Simulation summary

compound  space group  system  method  remark  result
bare anatase TiO2(101)  -  ligand transfer O* + NbF5 → O-NbF4* + F*, which hands F to a top Ti atom (originally bonded to 5 O), 1.55 nm² cell  transition-state theory on HSE06-D3(BJ)//r2SCAN+rVV10  not checked against measurements; a higher saddle may lie on the way  log10 of the rate constant of crossing the barrier in s⁻¹ (from the adsorbed state, 150 °C) 8.1; log10 of the rate constant of crossing the barrier in s⁻¹ (from the adsorbed state, 250 °C) 8.9; log10 of the rate constant of crossing the barrier in s⁻¹ (from the adsorbed state, 350 °C) 9.5
polar orthorhombic (Pca2_1) ZrO2, Al on 6.25% of cation sites, Ce on 3.12% of cation sites, compensating O vacancies on 1.56% of O sites  -  zero external stress, one special quasi-random Zr29Al2CeO63 cell, domain-wall-free switching with interchange of the spacer and polar layers  DFT (LDA)  not checked against measurements  switching barrier 29.4 meV per formula unit; energy of the reversed state relative to the start, with the dopants left in place 16.8 meV per formula unit; spontaneous polarization (half the charge switched along c) 47.2 μC/cm²
RuCp2 adsorbed on Ru(0001) precovered with 10.1 H per nm²  -  surface cell area 1.59 nm²  rev-vdW-DF2  the search may have missed a lower arrangement of the layer  net Bader charge on the adsorbate 0.12 e; work function change on adsorption -1.23 eV; highest harmonic wavenumber of the adsorbate 3157 cm-1
dried a-SiO2 substrate with strained Si exposed at the surface and free OH at 1.4 groups/nm²  -  reaction [C4H9S]* + MoCl5 → Cl* + [C4H9S]MoCl4 at a full inhibitor layer of butanethiol (bound by BuSH → C4H9S* + H*; 0.7 per nm²), 1.45 nm² supercell  r2SCAN+rVV10  not checked against measurements; an unconfirmed saddle; one patch of a glass that a learned potential made; the slab has a lower form  transition-state energy (relative to the separated reactants) 0.05 eV; activation barrier (from the adsorbed state) 0.99 eV
the gas-phase addition RuOF4 + H2O → Ru(OH)2F4  -  -  PBE0-D3(BJ)//ωB97X-D3(BJ)  not checked against measurements; spin-contaminated  activation enthalpy at 298 K (from separated reactants, triplet path) 90.5 kJ/mol
amorphous In-Ga-Zn oxide (In:Ga:Zn = 4:2:3)  -  H atom (neighbours Zn at 1.63 Å (which has 3 O), In at 1.92 Å (5 O), In at 2.40 Å (5 O); nearest O at 2.30 and 2.65 Å) at interstitial H (charge -1; as H on metal; nearest metals Zn at 1.6 Å, In at 1.9 Å, In at 2.4 Å, In at 3.1 Å and In at 3.2 Å)  DFT (r2SCAN)  such values missed their lab check, which had only other elements; a learned potential made the glass; usually not the lowest form at this charge; includes a lasting rearrangement of the glass  quadrupole coupling C_Q of ²H 0.074 MHz; field-gradient asymmetry η 0.30
Mo(HCl)(NH2)* dissociation to Mo(NH2)* + HCl* on β-Mo2N(001) (Mo/N termination)  -  -  optB88-vdW//rev-vdW-DF2  this method puts whole depositions too far uphill  reaction energy (each species adsorbed separately) 0.03 eV
conversion of the ring species cyclo[CH(O)CHCHCHCHCH]* to cyclo[CCHCH(O)CHCHCH]* with release of H* onto Mo(321)  -  -  RPBE//rev-vdW-DF2  not checked against measurements  reaction energy (each species adsorbed separately) 0.16 eV
a free-standing (100) film of 8 cation layers cut from tetragonal (P42/nmc) HfO2  -  indexed on a 3.6 × 3.6 × 5.2 Å cell, in-plane lattice relaxed, with areas as cut, bare  r2SCAN+rVV10  this method missed its lab check; the film left that phase as it relaxed, and what it became depends on the search  change from the bulk in the spacing between cation layers 1 and 2 (counted from the surface, mean of both faces) -38.8 %; change from the bulk in the spacing between cation layers 2 and 3 (counted from the surface, mean of both faces) 45.6 %; change from the bulk in the spacing between cation layers 3 and 4 (counted from the surface, mean of both faces) -31.9 %; change from the bulk in the spacing between cation layers 4 and 5 (counted from the surface, mean of both faces) 41.8 %
a-InGaZnO4 cooled at a rate of 270 × 10¹² K/s  -  O atom (bonded to 2 Ga and 1 Zn; 3.61 Å from the defect) at an O vacancy (charge 0; the missing O was bonded to 2 In and 1 Ga; nearest metals In at 1.7 Å, In at 2.1 Å, Ga at 2.4 Å, Ga at 3.1 Å and Ga at 3.4 Å)  LAK on r2SCAN geometries  such values missed their lab check; a learned potential made the glass; the structure isn't a minimum in HSE06  quadrupole coupling C_Q of ¹⁷O 4.94 MHz
Ir(111), with a quarter layer of O in fcc hollows (2×2), after adsorbing 3.9 Cl per nm²  -  removal of one surface atom as IrCl(g), 1.02 nm² surface cell  rev-vdW-DF2//r2SCAN+rVV10  not checked against measurements; an upper bound  removal energy (at the easiest site found, with any ligands taken from the surface) 7.66 eV
zincite (zinc(II) oxide)  -  substitutional C impurity at the O site (C_O), charge -1, spin 1/2, about C1 symmetry, nucleus: Zn with 1 C at 1.95 Å and 3 O at 1.99 to 2.03 Å, 1.95 Å from the atom with the most spin  DD-PBE0 on HSE06 geometries  the isotropic part lacks core polarization  isotropic ⁶⁷Zn hyperfine coupling a 42.4 MHz; axial ⁶⁷Zn hyperfine coupling b (A∥ = a + 2b) 6.32 MHz
a-ZrO2/a-Al2O3 interface with a nearby oxygen vacancy  -  5.2 Å into the amorphous Al2O3 from interface 1, total charge +1, reaction: H in the O vacancy → the vacancy + H on a nearby anion  hybrid DFT (HSE06)  one path at one site in one model; not checked against measurements  forward barrier 1.46 eV; reverse barrier 1.10 eV; reaction energy (final less initial state) 0.36 eV
amorphous oxide with a metal composition of In:Ga:Zn = 3:1:1  -  O atom (bonded to 2 In and 1 Ga; 3.73 Å from the defect) at an O vacancy holding one H (charge -1; as H on metal; the missing O was bonded to 2 In and 1 Ga; nearest metals Ga at 1.9 Å, In at 2.2 Å, In at 2.5 Å, In at 3.5 Å and In at 3.7 Å)  HSE06 on r2SCAN geometries  such values missed their lab check; a learned potential made the glass; it may ionize in a larger cell; metals trap two of the electrons, and in HSE06 such forms are almost never as stable as charge +1  quadrupole coupling C_Q of ¹⁷O 5.48 MHz
H_ad on free-standing puckered single-layer GeS  -  -  dielectric-dependent range-separated hybrid r2SCAN  such values missed their lab check  transition level above valence band (+1/-1) 1.91 eV; transition level below conduction band (+1/-1) 1.55 eV; transition level relative to the vacuum level (+1/-1) -4.23 eV
Al_Ti substitutional defect at the (011) twin boundary in C54-type TiSi2  -  one solute atom per 1.13 nm², Miller indices for the setting with short a, intermediate b and long c  DFT (r2SCAN)  not checked against measurements  segregation energy from a substitutional site in bulk TiSi2 (negative if bound) (most stable site) -0.52 eV
amorphous Si3N4 with 4.3 NH2 and 4.3 NH per nm²  -  reaction N-H* + MoO2Cl2 → N-MoO2Cl* + HCl at a full inhibitor layer of acetic acid (bound by AcOH + NH2* → C2H3O2* + NH3; 4.3 per nm²), 1.16 nm² cell, gas at 10 Pa  transition-state theory on optB88-vdW//r2SCAN+rVV10  not checked against measurements; its edge-sharing tetrahedra may be unusually reactive; one patch of a glass that a learned potential made; the slab has a lower form; with estimated vibrations  log10 of the net rate per site in s⁻¹, ignoring competing reactions (250 °C) -4.2; log10 of the net rate per site in s⁻¹, ignoring competing reactions (400 °C) -3.3; log10 of the net rate per site in s⁻¹, ignoring competing reactions (550 °C) -2.7
SiMe2Cl2 adsorbed on bare Si(100), with buckled dimers (p(2×2))  -  coverage 0.85 per nm², reacted: split into SiC2H6Cl (on Si) and Cl (on Si), 1 Si-Cl bond opened  r2SCAN+rVV10  this method missed its lab check; other products may be lower  reactive adsorption energy from the gas (negative if exothermic) -2.42 eV
the gas-phase ion-pair formation e⁻ + HfCl3(OH) → HfCl2(OH)⁺ + Cl⁻ + e⁻  -  -  CCSD(T)//ωB97X-D3(BJ)  not checked against measurements  thermochemical threshold energy at 0 K 9.09 eV
wurtzite AlN  P63mc  interstitial B  DD-RSH-CAM  a lower state may be missing; this method missed its lab check  highest stable charge 3 e; lowest stable charge -3 e
Al0.67Sc0.33N (wurtzite), Y content 8.33% of cation sites  -  (0001) film, -2% epitaxial strain, one Al28Sc16Y4N48 SQS supercell  DFT (PBEsol)  the same calculation in r2SCAN+rVV10 missed its lab check  electromechanical coupling kt² 14.9 %
amorphous SiOCN with 11% H (modelled as Si40O40N18C10H14)  -  reaction Si-N + NH3 → Si-NH2 + H-N of one molecule with one Si-N bond, at one 1.77 Å bond picked as typical, with the attacked Si bonded to 1 O and 3 N, and the leaving N to 3 Si at angles of 119° and 122° to the bond, at the transition state  r2SCAN+rVV10  the glass is a bond-switching model; the highest of 2 saddles  Bader charge of the attacked Si 3.08 e; Bader charge of the leaving N -2.10 e; Bader charge of the molecule's N -1.54 e; Bader charge of the transferred H 0.49 e
gaseous RuBr(CO)2  -  name: bromodicarbonylruthenium  ωB97X-D3(BJ)  -  Hirshfeld spin population on each carbonyl ligand 0.00
amorphous In-Ga-Zn oxide (In:Ga:Zn = 1:3:2)  -  O atom (bonded to 1 In, 1 Ga and 2 Zn; 3.67 Å from the defect) at interstitial H (charge -1; as a hydroxyl; nearest metals Ga at 2.3 Å, Zn at 2.6 Å, Ga at 2.7 Å, Zn at 2.9 Å and Zn at 3.3 Å)  DFT (r2SCAN)  not checked against measurements; a learned potential made the glass; metals trap two of the electrons, and in HSE06 such forms are almost never as stable as charge +1; without the cell's charged background, about 0.2 eV higher per unit of positive charge; with the core hole its sign may differ  initial-state O 1s binding-energy shift (relative to its element's mean in the defect-free film) 0.66 eV; initial-state O 1s binding-energy shift (relative to the same atom without the defect) 0.20 eV
the gas-phase dissociative ionization e⁻ + GaBrI → GaI⁺ + Br + 2 e⁻  -  -  B2GP-PLYP-D3(BJ)//ωB97X-D3(BJ)  not checked against measurements  thermochemical threshold energy at 0 K 10.69 eV
Be-alloyed rock-salt MgO containing 8 Be in place of Mg per 16 formula units  -  1 SQS cell, unstressed, sp. gr. P1, apc ≤ bpc ≤ cpc, monodomain, 0 K, const. strain  DFT (LDA)  the same calculation in r2SCAN+rVV10 missed its lab check; the rock-salt cell is probably only metastable; r2SCAN+rVV10 misses the rise in permittivity seen in real (Be,Mg)O films  mean static permittivity 12.7; static permittivity along a 15.4; static permittivity along b 10.3; static permittivity along c 12.3
an O vacancy with added NH near the interface of amorphous HfO2 on amorphous In2O3  -  2.0 Å into the amorphous HfO2 from interface 1  DFT (r2SCAN)  one site in one model; a lower structure may be missing; the passivant doesn't stay bonded at the defect; includes a wider rearrangement of the stack; not checked against measurements  passivation reaction energy (negative if exothermic) exchanging atoms with N2 molecules and H2 molecules (Fermi level at mid-gap of amorphous In2O3) 0.11 eV; passivation reaction energy (negative if exothermic) from NH3, releasing H2 (Fermi level at mid-gap of amorphous In2O3) 1.10 eV
amorphous oxide with a metal composition of In:Ga:Zn = 1:3:6  -  O atom (neighbours Zn at 1.85 Å (which has 3 O), Zn at 1.90 Å (4 O), Zn at 1.94 Å (4 O); 2.64 Å from the defect) at an O vacancy holding one H (charge +1; as H on metal; the missing O was bonded to 1 In, 1 Ga and 1 Zn; nearest metals Ga at 2.0 Å, Zn at 2.3 Å, In at 2.7 Å, Zn at 3.3 Å and Zn at 3.5 Å)  r2SCAN ΔSCF  not checked against measurements; a learned potential made the glass; includes a lasting rearrangement of the glass; without the cell's charged background, about 0.2 eV higher per unit of positive charge  core-level O 1s binding-energy shift (relative to its element's mean in the defect-free film) -0.09 eV
splitting of SiH3CH3* into CH3* and SiH3* on the Mo3Si(110) surface with silicon as the outermost layer  -  -  optB88-vdW//rev-vdW-DF2  the same calculation in rev-vdW-DF2 missed its lab check  activation barrier from the adsorbed reactant 0.96 eV; energy of the transition state relative to the gas-phase reactant -0.34 eV
bare Pt(111)  -  O atom (in C5MoO5; bonded to C; O-C 1.16 Å; one of 3 alike) of the adsorbed product of the step Mo(CO)6 → Mo(CO)5* + CO*, coverage 0.94 per nm²  r2SCAN ΔSCF on r2SCAN+rVV10 geometries  not checked against measurements; the program warned about the relaxation's electronic state; the product may have lower forms  core-level O 1s binding-energy shift (relative to O bonded to C in gaseous hexacarbonylmolybdenum, after adding the adsorbate-free surface's work function) -3.03 eV; initial-state part of the O 1s shift (relative to O bonded to C in gaseous hexacarbonylmolybdenum, after adding the adsorbate-free surface's work function) -0.51 eV; final-state (screening) part of the O 1s shift (relative to O bonded to C in gaseous hexacarbonylmolybdenum, after adding the adsorbate-free surface's work function) -2.52 eV
F on O's site in amorphous Ga2O3  -  at an O site originally bonded to Ga at 1.82 Å, Ga at 1.84 Å, Ga at 1.89 Å, Fermi level at the conduction band minimum, against ½F2 and ½O2  HISS  a learned potential made the glass; not checked against measurements; one site in one model  formation energy (charge +1) 1.18 eV
WSi2  I4/mmm  dissolved Au, rich limits set by the pure elements or spontaneous vacancies, ignoring other compounds  DFT (r2SCAN)  not checked against measurements; may not be converged with the cell's size; this route is in doubt  equilibrium activation energy of diffusion as an interstitial, from its most stable site (W-rich) 5.89 eV; equilibrium activation energy of diffusion as an interstitial, from its most stable site (Si-rich) 5.42 eV